First-principles data

According to PBE+D3(BJ), zirconium tetrachloride (ZrCl4) (P2/c) has a calculated band gap of 3.59 eV.
According to PET-OMat-S (machine-learned potential), Co3NiSi4 (P21) (+4.5% biaxial strain in the (100) plane) has an energy relative to the unstrained cell of 43.98 meV/atom and a mean in-plane stress, positive in tension of 13.14 GPa.
According to WC, Ge3N2O3 (Cmc21) has a mean electron mass of 0.17 m_e.
According to LAK, MnPtNi2 (C2/m) has a net moment of 1.44 μB/atom.
According to PBEsol, CuNiSeTe (R3m) (at 8 GPa) has a lattice constant a of 3.584 Å, a lattice constant c of 17.25 Å, a density of 8.533 g/cm³, a mean distance to the nearest neighbour of 2.461 Å, a shortest distance from Se to its first shell of neighbours of 2.413 Å and a longest distance from Se to its first shell of neighbours of 2.479 Å.
At the WC level, GdAu2 (P6/mmm) (at 3 GPa) (remark: doubtful) shows a mean Fermi velocity of 4.165 10⁵ m/s.
According to PBEsol, ordered Ta0.5Nb0.5C (P4/mmm) has a lattice constant a of 3.148 Å, a lattice constant c of 4.434 Å, a density of 11.26 g/cm³ and a mean distance to the nearest neighbour of 2.217 Å.
At the HSE06 level, a 2D sheet of In5GaTe4Se2 shows a calculated band gap of 2.37 eV.
At the PET-MAD-S 1.6 (machine-learned potential) level, ordered Hf0.5Zr0.5N (P4/mmm) (-1% biaxial strain in the (001) plane) shows an energy relative to the unstrained cell of 4.280 meV/atom and a mean in-plane stress, positive in tension of -5.920 GPa.
According to PBEsol, Pb3ZrTi2O9 (Pmm2) (+1% biaxial strain in the (001) plane) (remark: doubtful) has a hole mass (harmonic mean over directions) of 0.515 m_e.
At the PBE+D3(BJ) level, SnSeTe (P3m1) shows a volume of 27.5 Å³/atom.
According to PBEsol, Co2PdFe (P21/m) (-0.75% biaxial strain in the (001) plane) has a volume of 11.8 Å³/atom.